First-principles data

We ran optB88-vdW//rev-vdW-DF2 on the reaction Mo(CH2CHCH)Cp(CO)2* → MoCp(CO)2* + CH2CHCH* on Mo(110) (remark: the same calculation in rev-vdW-DF2 missed its lab check) and found that its transition-state energy relative to the adsorbed reactant is 0.45 eV.